Computed values

Calculations on Ru(C6H6)(chd) adsorbed on Ru(10-15) precovered with 11.8 H per nm² (1.69 nm² cell, chd: 1,3-cyclohexadiene) with optB88-vdW//rev-vdW-DF2 (remark: the same calculation in rev-vdW-DF2 missed its lab check on clean surfaces; an adsorbed state may be short-lived) yield an E_ads − E_ads(clean surface), positive if weaker of 1.44 eV.
With rev-vdW-DF2, we obtain for Mo((CH3)3CN)2Cl2 adsorbed on Mo(110) precovered with 6.8 N per nm² (1.75 nm² cell) (remark: this method missed its lab check on clean surfaces; the surface itself rearranges; the layer rearranges into a higher form than its reference, and a lower one may exist; it may split as it lands; an adsorbed state may be short-lived) an E_ads − E_ads(clean surface), positive if weaker of 2.21 eV.
Calculations on RhCp(CO)2 adsorbed on Rh(111) precovered with 12.7 H per nm² (1.57 nm² cell) with rev-vdW-DF2 (remark: this method missed its lab check on clean surfaces; it may split as it lands) yield an E_ads − E_ads(clean surface), positive if weaker of 0.59 eV.